Rb2NaScB2O6 in P-3m1, trigonal by hybrid DFT (HSE06) -> formation energy -2.50 eV per atom
CaInSn2 in P4/mmm, wavelength: 633, thickness: 10 by DFT (PBE) -> least plasma energy over polarisations 6.89 eV, reflectance at 633 nm 78 %, plasmonic quality −ε1/ε2 at 633 nm 1.30, lightness L* 91, redness a* -1, yellowness b* 1